Relaxed structures from a DFT study of these cases:
- a Si dangling bond (backed by three C) with added O near the interface of SiO2 on the polar faces of 4H-SiC (model 3)
- a Si dangling bond (backed by three C) near the interface of SiO2 on the polar faces of 4H-SiC (model 3)

They can include metastable forms and reference structures, such as a clean host or a free molecule. Learned potentials proposed many of the starting structures, and made any amorphous part.

A periodic cell (C91H7O63Si119, charge +1), relaxed in HSE06:
280
Lattice="11.0972 0 0 -0.4268 11.089 0 -0.2774 0.1456 26.3739" pbc="T T T"
C 4.114 4.498 0.615
C 3.268 7.488 0.599
C 8.027 0.793 0.683
C 5.022 1.531 0.712
C 10.123 3.019 0.743
C 7.129 3.769 0.689
C 5.501 9.649 0.69
C 0.032 0.06 0.763
C 1.949 2.187 0.759
C 1.146 5.227 0.758
C 9.288 5.974 0.806
C 6.304 6.715 0.775
C 0.326 8.178 0.804
C 8.505 8.984 0.825
C 2.406 10.418 0.845
Si 3.706 2.756 1.244
Si 9.765 1.27 1.285
Si 6.731 2.032 1.316
Si 0.719 3.503 1.348
Si 8.841 4.249 1.33
Si 5.84 4.985 1.31
Si 2.859 5.744 1.271
Si 5.003 7.946 1.31
Si 4.181 10.889 1.289
Si -0.113 6.462 1.377
Si 8.021 7.21 1.357
Si 2.023 8.664 1.38
Si 10.222 9.452 1.415
Si 7.169 10.187 1.374
Si 1.618 0.55 1.633
C 9.722 1.283 3.211
C 6.72 2.028 3.207
C 3.714 2.768 3.174
C 0.739 3.506 3.242
C 8.847 4.244 3.226
C 5.85 4.987 3.203
C 2.876 5.737 3.186
C 8.008 7.223 3.243
C 5 7.948 3.208
C 7.159 10.169 3.248
C 4.161 10.894 3.206
C -0.105 6.466 3.263
C 2.032 8.672 3.269
C 10.169 9.433 3.294
C 1.606 0.551 3.424
Si 6.293 0.305 3.847
Si 8.431 2.517 3.838
Si 5.428 3.262 3.819
Si 2.451 4.009 3.832
Si 7.567 5.482 3.839
Si 4.574 6.222 3.834
Si 6.714 8.439 3.85
Si 3.338 1.056 3.887
Si 0.304 1.802 3.911
Si 10.557 4.743 3.864
Si 1.603 6.95 3.874
Si 9.718 7.703 3.882
Si 3.734 9.176 3.862
Si 0.76 9.893 3.947
Si 8.872 10.66 3.874
C 6.292 0.303 5.742
C 8.429 2.522 5.739
C 5.434 3.264 5.722
C 2.454 4.01 5.74
C 7.568 5.483 5.738
C 4.575 6.224 5.736
C 6.712 8.436 5.746
C 3.323 1.054 5.775
C 0.314 1.8 5.795
C 10.565 4.749 5.763
C 1.603 6.959 5.772
C 9.712 7.704 5.777
C 3.73 9.182 5.761
C 0.754 9.91 5.824
C 8.861 10.657 5.769
Si 6.715 2.031 6.344
Si 5.856 4.99 6.343
Si 1.606 0.564 6.399
Si 9.705 1.296 6.378
Si 3.734 2.782 6.366
Si 0.751 3.527 6.388
Si 8.855 4.252 6.353
Si 2.876 5.728 6.378
Si -0.103 6.474 6.387
Si 7.998 7.208 6.36
Si 5.003 7.945 6.365
Si 2.033 8.678 6.408
Si 10.137 9.425 6.407
Si 7.147 10.159 6.362
Si 4.164 10.903 6.378
C 6.713 2.029 8.231
C 8.864 4.26 8.242
C 5.852 4.992 8.234
C 1.6 0.566 8.297
C 9.708 1.294 8.257
C 3.727 2.782 8.251
C 0.755 3.53 8.29
C 2.868 5.732 8.281
C -0.1 6.487 8.289
C 8.003 7.213 8.251
C 4.997 7.943 8.257
C 2.025 8.684 8.305
C 10.138 9.433 8.305
C 7.146 10.153 8.253
C 4.154 10.901 8.264
Si 7.147 3.762 8.826
Si 6.292 6.72 8.848
Si 10.984 0.078 8.914
Si 8.001 0.795 8.852
Si 4.997 1.545 8.863
Si 2.037 2.293 8.916
Si 10.139 3.015 8.871
Si 4.144 4.496 8.884
Si 1.165 5.256 8.928
Si 9.288 5.99 8.87
Si 3.297 7.448 8.919
Si 0.32 8.208 8.938
Si 8.43 8.931 8.897
Si 5.434 9.666 8.873
Si 2.45 10.413 8.911
C 7.999 0.784 10.729
C 4.989 1.543 10.748
C 7.156 3.765 10.692
C 6.293 6.724 10.727
C 10.978 0.098 10.826
C 2.042 2.301 10.826
C 10.142 3.009 10.754
C 4.135 4.497 10.78
C 9.295 6.001 10.772
C 3.284 7.441 10.832
C 8.44 8.925 10.814
C 5.432 9.657 10.761
C 2.446 10.413 10.809
C 1.149 5.269 10.872
C 0.319 8.232 10.884
Si 6.714 2.031 11.271
Si 8.87 4.253 11.303
Si 5.868 4.992 11.291
Si 1.605 0.571 11.432
Si 9.659 1.315 11.42
Si 0.732 3.513 11.419
Si 7.985 7.183 11.374
Si 5.007 7.929 11.376
Si 7.137 10.158 11.366
Si 4.166 10.902 11.379
Si 3.76 2.784 11.463
Si 2.876 5.712 11.484
Si -0.133 6.517 11.456
Si 2.048 8.708 11.494
Si 10.131 9.485 11.452
C 6.717 2.006 13.081
C 8.915 4.266 13.123
C 5.88 4.993 13.106
C 7.128 10.128 13.243
C 1.61 0.578 13.316
C 0.732 3.483 13.291
C 7.986 7.127 13.311
C 5.017 7.883 13.252
C 4.193 10.891 13.261
C 9.613 1.331 13.356
C 3.807 2.778 13.44
C 2.91 5.659 13.425
C 2.086 8.723 13.427
C 10.139 9.537 13.424
C 0.037 6.402 13.645
Si 6.316 0.351 13.768
Si 9.556 7.869 13.79
Si 6.701 8.386 13.82
Si 3.366 1.022 13.912
Si 0.258 1.777 13.86
Si 8.274 2.667 13.852
Si 5.652 3.308 13.875
Si 10.521 4.633 13.942
Si 7.544 5.253 13.879
Si 4.662 6.129 13.866
Si 2.412 3.901 14.039
Si 3.865 9.179 13.959
Si 8.743 10.717 13.978
Si 1.795 6.996 14.092
Si 0.827 9.993 14.071
O 10.459 7.095 14.849
C 7.161 3.732 15.094
O 6.47 0.565 15.38
O 6.727 8.231 15.439
O 3.43 0.814 15.527
O 0.133 1.857 15.472
O 10.161 4.579 15.544
O 4.873 5.905 15.471
O 4.277 9.17 15.571
O 8.463 10.668 15.609
O 2.089 3.618 15.662
O 2.053 7.242 15.69
O 1.012 10.234 15.708
H 7.167 3.718 16.178
Si 7.122 11.097 16.449
Si 1.069 2.636 16.535
Si 5.572 8.725 16.477
Si 2.419 0.141 16.596
Si 10.553 4.84 17.096
Si 4.734 6.004 17.075
Si 1.939 6.731 17.229
O 1.749 1.425 17.337
O 0.59 5.927 17.256
O 6.332 9.924 17.254
O 7.938 1.178 17.462
O 3.212 5.796 17.526
O 5.214 7.509 17.471
O 0.134 3.446 17.57
O 5.565 4.837 17.789
O 2.739 10.489 17.8
O 9.392 5.448 18.041
O 1.869 7.769 18.456
Si 7.632 1.637 18.965
O 7.066 3.145 19.002
Si 5.758 4.072 19.203
O 10.544 7.609 19.415
Si 2.607 10.504 19.421
Si 9.651 6.243 19.46
O 4.495 3.147 19.612
O 6.56 0.647 19.677
Si 0.939 8.183 19.731
O 9.026 1.574 19.781
O 1.184 9.794 19.813
O 3.858 9.591 19.913
O 3.088 0.915 20.041
O 8.192 6.662 19.981
O 6.015 5.189 20.334
O 10.434 5.163 20.387
O 5.893 7.838 20.509
Si 3.867 2.159 20.746
Si 6.798 6.529 20.781
Si 4.797 8.907 21.04
O 1.369 7.614 21.19
Si 6.3 0.573 21.288
Si 9.073 1.663 21.389
O 5.044 1.513 21.65
O 2.953 3.039 21.739
O 5.606 10.133 21.74
O 9.438 3.158 21.823
Si 10.378 4.462 21.842
O 10.134 0.631 22.018
O 7.618 1.218 21.969
O 3.829 8.111 22.046
O 2.8 5.685 22.102
Si 2.484 7.262 22.311
O 0.72 4.102 22.443
O 7.152 6.358 22.352
Si 2.319 4.231 22.622
O 9.67 5.516 22.819
O 8.757 9.624 23.285
Si 8.276 5.977 23.438
Si 9.504 11.049 23.465
O 2.032 7.592 23.867
O -0.126 11.034 24.137
O 2.725 4.169 24.204
O 8.671 7.266 24.306
Si 8.069 8.729 24.441
O 9.023 0.821 24.477
O 7.765 4.91 24.509
O 6.464 8.619 24.549
O 5.281 4.128 24.628
O 7.142 2.429 24.681
O 3.971 9.103 24.701
O 5.959 11.101 24.686
O 4.076 6.398 24.777
Si 3.917 4.815 25.116
Si 3.175 7.727 25.061
Si 7.59 0.991 25.202
Si 6.759 3.877 25.208
Si 5.391 9.672 25.208
Si 0.82 0.402 25.582
O 1.358 1.973 25.735
O 8.552 9.41 25.817
O 1.742 10.563 25.814
H 4.751 1.659 25.988
H 9.88 3.187 26.02
H 0.812 5.364 26.034
H 9.041 6.139 26.091
H 6.047 6.864 26.055
H 0.046 8.334 26.081

A periodic cell (C91H7O63Si119, net moment 1 μB), relaxed in HSE06:
280
Lattice="11.0972 0 0 -0.4268 11.089 0 -0.2774 0.1456 26.3739" pbc="T T T"
C 4.113 4.494 0.613
C 3.269 7.484 0.594
C 8.028 0.788 0.681
C 5.024 1.525 0.71
C 10.124 3.012 0.739
C 7.128 3.764 0.685
C 5.504 9.645 0.688
C 0.034 0.054 0.758
C 1.952 2.181 0.756
C 1.148 5.22 0.754
C 9.291 5.967 0.8
C 6.306 6.709 0.77
C 0.329 8.172 0.801
C 8.508 8.979 0.822
C 2.407 10.411 0.84
Si 3.708 2.75 1.245
Si 9.767 1.263 1.285
Si 6.732 2.026 1.317
Si 0.722 3.496 1.347
Si 8.842 4.242 1.329
Si 5.841 4.981 1.31
Si 2.86 5.739 1.272
Si 5.006 7.94 1.308
Si 4.182 10.883 1.29
Si -0.11 6.455 1.375
Si 8.024 7.204 1.355
Si 2.025 8.658 1.38
Si 10.225 9.445 1.415
Si 7.171 10.182 1.375
Si 1.621 0.543 1.63
C 9.726 1.274 3.206
C 6.723 2.019 3.205
C 3.718 2.759 3.171
C 0.743 3.496 3.237
C 8.85 4.235 3.221
C 5.853 4.978 3.199
C 2.88 5.729 3.182
C 8.012 7.214 3.237
C 5.004 7.939 3.204
C 7.162 10.16 3.245
C 4.164 10.886 3.204
C -0.102 6.457 3.257
C 2.036 8.664 3.265
C 10.173 9.424 3.29
C 1.61 0.541 3.419
Si 8.435 2.507 3.84
Si 5.432 3.253 3.822
Si 2.455 4 3.831
Si 7.571 5.473 3.84
Si 4.579 6.213 3.834
Si 6.297 0.295 3.85
Si 3.341 1.046 3.89
Si 0.307 1.791 3.911
Si 10.561 4.734 3.864
Si 1.607 6.942 3.873
Si 9.722 7.694 3.883
Si 6.718 8.43 3.852
Si 3.739 9.167 3.865
Si 0.764 9.883 3.949
Si 8.876 10.65 3.877
C 6.298 0.29 5.742
C 8.434 2.508 5.737
C 5.44 3.253 5.72
C 2.46 3.998 5.733
C 7.575 5.472 5.734
C 4.584 6.214 5.729
C 6.718 8.425 5.744
C 3.327 1.042 5.774
C 0.318 1.784 5.788
C 10.57 4.736 5.755
C 1.609 6.948 5.764
C 9.717 7.692 5.771
C 3.737 9.17 5.758
C 0.759 9.898 5.821
C 8.866 10.644 5.767
Si 6.721 2.019 6.349
Si 5.863 4.981 6.348
Si 1.609 0.55 6.405
Si 9.711 1.281 6.384
Si 3.739 2.771 6.369
Si 0.756 3.511 6.385
Si 8.861 4.24 6.355
Si 2.886 5.718 6.375
Si -0.097 6.462 6.388
Si 8.005 7.197 6.366
Si 5.012 7.933 6.371
Si 2.039 8.666 6.41
Si 10.141 9.412 6.413
Si 7.154 10.145 6.37
Si 4.17 10.89 6.384
C 6.719 2.014 8.23
C 3.732 2.769 8.249
C 8.871 4.244 8.235
C 5.861 4.981 8.233
C 8.012 7.199 8.249
C 1.604 0.55 8.299
C 9.715 1.275 8.258
C 0.761 3.509 8.272
C 2.882 5.721 8.263
C -0.091 6.471 8.276
C 5.008 7.929 8.259
C 2.035 8.671 8.298
C 10.144 9.415 8.302
C 7.155 10.136 8.257
C 4.161 10.887 8.264
Si 7.155 3.749 8.831
Si 10.988 0.053 8.929
Si 8.007 0.778 8.859
Si 5.002 1.533 8.869
Si 2.04 2.279 8.918
Si 10.146 2.999 8.871
Si 4.152 4.485 8.885
Si 1.181 5.235 8.908
Si 9.298 5.975 8.875
Si 6.307 6.708 8.864
Si 3.305 7.434 8.921
Si 0.329 8.192 8.942
Si 8.441 8.911 8.917
Si 5.443 9.653 8.883
Si 2.457 10.398 8.916
C 8.001 0.765 10.729
C 10.147 2.988 10.747
C 7.16 3.752 10.692
C 6.316 6.712 10.74
C 10.981 0.062 10.841
C 4.991 1.532 10.75
C 2.043 2.286 10.824
C 4.143 4.487 10.775
C 1.176 5.238 10.804
C 9.317 5.98 10.758
C 3.296 7.43 10.829
C 8.453 8.9 10.83
C 5.441 9.647 10.766
C 2.453 10.403 10.809
C 0.336 8.207 10.861
Si 6.72 2.018 11.273
Si 8.879 4.243 11.3
Si 5.872 4.982 11.298
Si 1.606 0.557 11.437
Si 9.663 1.291 11.422
Si 0.737 3.514 11.405
Si -0.086 6.473 11.449
Si 8.021 7.153 11.427
Si 5.021 7.916 11.386
Si 7.152 10.136 11.382
Si 4.17 10.889 11.387
Si 3.76 2.777 11.464
Si 2.871 5.7 11.471
Si 2.049 8.695 11.492
Si 10.147 9.432 11.502
C 6.714 1.998 13.08
C 8.907 4.256 13.12
C 5.855 4.99 13.111
C 1.607 0.593 13.317
C 9.609 1.305 13.343
C 0.707 3.523 13.283
C 5.028 7.882 13.257
C 7.139 10.111 13.255
C 4.189 10.885 13.269
C 3.795 2.787 13.44
C 2.864 5.678 13.424
C -0.059 6.488 13.364
C 8.032 7.106 13.355
C 2.081 8.725 13.426
C 10.157 9.476 13.48
Si 6.322 0.336 13.765
Si 0.238 1.8 13.831
Si 8.28 2.657 13.845
Si 6.742 8.353 13.835
Si 3.361 1.03 13.913
Si 5.65 3.304 13.875
Si 10.511 4.765 13.878
Si 7.536 5.262 13.867
Si 4.631 6.14 13.857
Si 2.388 3.918 14.03
Si 1.654 6.999 14.036
Si 9.722 7.68 13.969
Si 3.858 9.163 13.959
Si 8.77 10.671 13.996
Si 0.815 9.999 14.073
C 7.163 3.731 15.087
O 6.444 0.562 15.378
O 0.088 1.874 15.441
O 3.425 0.86 15.535
O 10.204 4.869 15.507
O 4.849 5.931 15.466
O 6.699 8.25 15.454
O 9.81 7.835 15.606
O 4.231 9.146 15.586
O 8.451 10.705 15.623
O 2.043 3.644 15.659
O 1.812 7.182 15.666
O 1.026 10.263 15.709
H 7.165 3.726 16.172
Si 7.103 11.108 16.444
Si 1.006 2.66 16.505
Si 5.553 8.743 16.479
Si 2.402 0.188 16.591
Si 10.515 4.907 17.094
Si 4.715 6.044 17.064
Si 1.873 6.763 17.226
O 1.701 1.467 17.324
O 6.298 9.95 17.262
O 7.896 1.203 17.459
O -0.012 3.442 17.485
O 0.609 5.867 17.501
O 3.187 5.882 17.499
O 5.22 7.529 17.49
O 5.516 4.855 17.785
O 2.725 10.558 17.812
O 9.335 5.507 18.027
O 1.833 7.861 18.412
Si 7.604 1.663 18.956
O 7.046 3.176 19.006
Si 5.737 4.104 19.196
Si 9.632 6.29 19.442
O 10.523 7.658 19.434
Si 2.589 10.546 19.424
O 4.481 3.181 19.629
O 6.53 0.685 19.684
Si 0.924 8.229 19.713
O 9 1.585 19.772
O 1.169 9.839 19.832
O 3.839 9.63 19.918
O 8.182 6.708 19.997
O 3.072 0.951 20.064
O 6.001 5.228 20.321
O 10.405 5.195 20.369
O 5.881 7.877 20.511
Si 3.857 2.191 20.76
Si 6.782 6.565 20.775
Si 4.783 8.945 21.036
O 1.378 7.638 21.165
Si 6.284 0.608 21.294
Si 9.063 1.675 21.377
O 5.034 1.55 21.669
O 5.59 10.168 21.746
O 2.936 3.064 21.752
O 9.446 3.167 21.804
Si 10.361 4.489 21.817
O 10.121 0.639 22.009
O 7.61 1.242 21.972
O 3.823 8.143 22.047
O 2.802 5.711 22.097
Si 2.48 7.288 22.297
O 0.706 4.151 22.428
O 7.121 6.383 22.351
Si 2.304 4.264 22.62
O 9.635 5.519 22.805
O 8.76 9.627 23.28
Si 8.247 5.988 23.429
Si 9.502 11.055 23.457
O 2.032 7.602 23.86
O -0.128 11.042 24.128
O 2.703 4.195 24.204
O 8.663 7.269 24.301
Si 8.069 8.733 24.436
O 9.019 0.818 24.474
O 7.731 4.924 24.5
O 6.463 8.63 24.541
O 5.263 4.108 24.628
O 7.15 2.433 24.678
O 3.971 9.104 24.701
O 5.952 11.108 24.688
O 4.079 6.397 24.773
Si 3.908 4.816 25.117
Si 3.175 7.727 25.057
Si 7.589 0.992 25.203
Si 6.747 3.875 25.207
Si 5.389 9.675 25.209
Si 0.82 0.399 25.578
O 1.362 1.968 25.731
O 8.553 9.409 25.813
O 1.74 10.557 25.807
H 4.753 1.652 25.986
H 9.881 3.181 26.016
H 0.816 5.357 26.03
H 6.048 6.856 26.05
H 9.044 6.132 26.085
H 0.052 8.33 26.078

A periodic cell (C91H7O63Si119, charge -1), relaxed in HSE06:
280
Lattice="11.0972 0 0 -0.4268 11.089 0 -0.2774 0.1456 26.3739" pbc="T T T"
C 4.111 4.495 0.612
C 3.269 7.484 0.59
C 8.028 0.79 0.679
C 5.023 1.526 0.709
C 10.124 3.013 0.738
C 7.126 3.765 0.683
C 5.504 9.646 0.686
C 0.033 0.055 0.755
C 1.951 2.183 0.755
C 1.148 5.221 0.752
C 9.29 5.968 0.796
C 6.306 6.71 0.767
C 0.328 8.173 0.798
C 8.508 8.98 0.82
C 2.406 10.412 0.836
Si 3.707 2.751 1.247
Si 9.767 1.265 1.286
Si 6.731 2.028 1.319
Si 0.721 3.498 1.348
Si 8.842 4.243 1.328
Si 5.84 4.982 1.311
Si 2.859 5.741 1.273
Si 5.006 7.941 1.308
Si 4.181 10.885 1.291
Si -0.111 6.456 1.376
Si 8.024 7.205 1.355
Si 2.025 8.658 1.379
Si 10.225 9.446 1.416
Si 7.172 10.183 1.375
Si 1.621 0.544 1.629
C 9.726 1.274 3.204
C 6.723 2.02 3.203
C 3.718 2.76 3.169
C 0.743 3.497 3.235
C 8.85 4.236 3.218
C 5.853 4.979 3.197
C 2.88 5.73 3.18
C 8.012 7.215 3.235
C 5.005 7.94 3.2
C 7.163 10.161 3.243
C 4.164 10.886 3.201
C -0.102 6.458 3.255
C 2.037 8.665 3.262
C 10.174 9.425 3.288
C 1.611 0.542 3.416
Si 8.436 2.508 3.842
Si 5.433 3.254 3.824
Si 2.455 4.001 3.833
Si 7.572 5.474 3.842
Si 4.579 6.215 3.836
Si 6.298 0.296 3.852
Si 3.341 1.046 3.891
Si 0.308 1.791 3.912
Si 10.561 4.735 3.866
Si 1.607 6.943 3.875
Si 9.722 7.695 3.885
Si 6.719 8.431 3.853
Si 3.739 9.167 3.866
Si 8.876 10.651 3.879
Si 0.765 9.884 3.951
C 6.299 0.291 5.74
C 8.436 2.509 5.734
C 5.441 3.253 5.718
C 2.461 3.998 5.731
C 7.576 5.473 5.732
C 4.585 6.215 5.727
C 6.719 8.425 5.741
C 3.328 1.042 5.772
C 0.319 1.785 5.786
C 10.571 4.737 5.753
C 1.61 6.949 5.762
C 9.718 7.693 5.769
C 3.738 9.171 5.756
C 0.76 9.898 5.818
C 8.867 10.644 5.764
Si 1.61 0.55 6.409
Si 9.712 1.281 6.388
Si 6.723 2.019 6.352
Si 3.741 2.771 6.372
Si 0.757 3.511 6.388
Si 8.862 4.241 6.36
Si 5.864 4.982 6.351
Si 2.887 5.719 6.378
Si -0.097 6.463 6.393
Si 8.006 7.198 6.372
Si 5.013 7.933 6.376
Si 2.04 8.666 6.415
Si 10.142 9.412 6.419
Si 7.155 10.145 6.375
Si 4.171 10.891 6.387
C 6.721 2.015 8.228
C 3.734 2.769 8.246
C 8.872 4.245 8.233
C 5.863 4.983 8.23
C 8.014 7.2 8.247
C 1.605 0.55 8.295
C 9.717 1.275 8.255
C 0.763 3.509 8.268
C 2.884 5.721 8.26
C -0.089 6.472 8.274
C 5.01 7.93 8.257
C 2.035 8.671 8.296
C 10.145 9.416 8.3
C 7.157 10.136 8.256
C 4.163 10.887 8.262
Si 7.156 3.75 8.834
Si 10.989 0.053 8.937
Si 8.01 0.778 8.864
Si 5.004 1.533 8.872
Si 2.042 2.278 8.92
Si 10.147 2.999 8.874
Si 4.154 4.486 8.888
Si 1.181 5.236 8.913
Si 9.3 5.978 8.884
Si 6.31 6.71 8.871
Si 3.306 7.435 8.927
Si 8.445 8.911 8.929
Si 5.446 9.653 8.888
Si 2.457 10.398 8.921
Si 0.329 8.193 8.954
C 8.004 0.765 10.728
C 4.994 1.531 10.748
C 10.149 2.989 10.744
C 7.161 3.752 10.689
C 6.32 6.714 10.74
C -0.115 0.059 10.837
C 2.048 2.283 10.818
C 4.146 4.486 10.772
C 1.177 5.238 10.798
C 9.319 5.983 10.757
C 3.298 7.431 10.827
C 8.456 8.901 10.83
C 5.443 9.647 10.765
C 2.454 10.402 10.807
C 0.335 8.207 10.861
Si 6.723 2.018 11.277
Si 8.881 4.247 11.302
Si 5.875 4.986 11.303
Si 1.604 0.555 11.44
Si 9.669 1.29 11.429
Si 0.741 3.513 11.403
Si 5.023 7.914 11.392
Si 7.158 10.133 11.389
Si 4.171 10.887 11.39
Si 3.762 2.777 11.466
Si 2.87 5.699 11.473
Si -0.085 6.475 11.473
Si 8.03 7.157 11.454
Si 2.045 8.693 11.498
Si 10.147 9.43 11.538
C 6.718 1.998 13.08
C 8.908 4.259 13.114
C 5.859 4.992 13.113
C 1.608 0.588 13.316
C 9.611 1.305 13.346
C 0.713 3.516 13.27
C 5.027 7.883 13.259
C 7.142 10.111 13.255
C 4.19 10.885 13.267
C 3.799 2.785 13.434
C 2.867 5.677 13.415
C -0.057 6.484 13.363
C 8.039 7.11 13.359
C 2.077 8.724 13.425
C 10.153 9.457 13.474
Si 6.326 0.333 13.762
Si 0.242 1.799 13.832
Si 8.287 2.663 13.843
Si 6.754 8.344 13.835
Si 3.36 1.028 13.908
Si 5.656 3.307 13.874
Si 10.52 4.769 13.867
Si 7.549 5.284 13.866
Si 4.63 6.14 13.854
Si 2.388 3.919 14.021
Si 1.637 6.994 14.029
Si 3.851 9.16 13.958
Si 8.787 10.653 13.995
Si 9.734 7.668 14.149
Si 0.79 9.988 14.072
C 7.169 3.738 15.083
O 6.434 0.56 15.376
O 0.103 1.873 15.443
O 3.429 0.868 15.532
O 10.237 4.724 15.488
O 4.836 5.93 15.467
O 6.683 8.261 15.453
O 4.218 9.155 15.587
O 8.448 10.719 15.619
O 2.055 3.648 15.65
O 1.858 7.176 15.654
O 9.804 7.577 15.692
O 1.029 10.271 15.706
H 7.179 3.734 16.167
Si 7.1 11.105 16.434
Si 1.006 2.68 16.505
Si 5.543 8.75 16.475
Si 2.396 0.2 16.58
Si 10.511 4.927 17.059
Si 4.698 6.053 17.061
Si 1.863 6.771 17.212
O 1.709 1.482 17.322
O 6.287 9.958 17.263
O 7.882 1.205 17.454
O 0.016 3.47 17.503
O 0.598 5.886 17.495
O 3.176 5.888 17.517
O 5.205 7.537 17.489
O 5.504 4.864 17.788
O 2.72 10.572 17.81
O 9.33 5.471 18.03
O 1.832 7.872 18.404
Si 7.594 1.666 18.945
O 7.034 3.177 19.013
Si 5.729 4.112 19.192
Si 9.632 6.287 19.413
O 10.52 7.658 19.438
Si 2.58 10.55 19.416
O 4.473 3.189 19.637
O 6.523 0.688 19.684
Si 0.918 8.232 19.698
O 8.989 1.584 19.768
O 1.164 9.843 19.834
O 3.833 9.637 19.918
O 8.183 6.707 19.983
O 3.068 0.951 20.072
O 5.997 5.232 20.325
O 10.401 5.209 20.376
O 5.883 7.884 20.504
Si 3.852 2.193 20.76
Si 6.786 6.571 20.759
Si 4.781 8.948 21.026
O 1.38 7.645 21.157
Si 6.279 0.611 21.291
Si 9.056 1.677 21.369
O 5.031 1.554 21.673
O 5.585 10.171 21.745
O 2.933 3.062 21.761
O 9.443 3.167 21.799
Si 10.355 4.493 21.81
O 10.117 0.644 22.006
O 7.607 1.24 21.973
O 3.828 8.141 22.043
O 2.799 5.712 22.095
O 7.126 6.396 22.34
Si 2.48 7.291 22.285
O 0.7 4.152 22.428
Si 2.297 4.267 22.617
O 9.63 5.506 22.82
O 8.764 9.629 23.277
Si 8.241 5.992 23.422
Si 9.501 11.06 23.451
O 2.036 7.603 23.854
O -0.128 11.049 24.125
O 2.693 4.201 24.205
O 8.664 7.271 24.297
Si 8.071 8.736 24.433
O 9.019 0.818 24.473
O 7.705 4.941 24.498
O 6.466 8.636 24.539
O 5.251 4.092 24.63
O 7.16 2.439 24.676
O 3.974 9.104 24.698
O 5.95 11.114 24.688
O 4.082 6.395 24.772
Si 3.903 4.814 25.116
Si 3.177 7.726 25.051
Si 7.589 0.996 25.202
Si 6.74 3.877 25.206
Si 5.39 9.679 25.207
Si 0.819 0.401 25.577
O 1.361 1.97 25.729
O 8.556 9.409 25.811
O 1.74 10.559 25.803
H 4.753 1.655 25.985
H 9.882 3.181 26.014
H 0.816 5.358 26.029
H 6.048 6.856 26.048
H 9.043 6.133 26.081
H 0.049 8.33 26.076
